First-principles data

- MnPtNi6 (space group P4/mmm): optB88-vdW magnetic moment 0.84 μB per atom
- La2Co3AuSi4 (space group P-4m2): DFT (PBE) magnetic moment 0.22 μB per atom
- W3VS7Se (space group P3m1): DFT (PBE) magnetic moment 0.07 μB per atom
- Ni (space group Fm-3m): DFT (PBEsol) magnetic moment 0.60 μB per atom; vs observed: saturation moment per atom 0.616 μB (extrapolated to 0 K)